DFT results

reaction Mo(acac)3(g) + 9/2 O2(g) → Mo(s) + 15 CO(g) + 21/2 H2(g), acac: acetylacetonate | optB88-vdW//rev-vdW-DF2 (remark: this method missed its lab check, putting depositions too far uphill) | ZPE-uncorrected reaction energy (electronic energies only): 3.16 eV | ΔrG at 200 °C, pi = 1 bar for every gas: -13.43 eV | ΔrG at 300 °C, pi = 1 bar for every gas: -16.29 eV | ΔrG at 400 °C, pi = 1 bar for every gas: -19.15 eV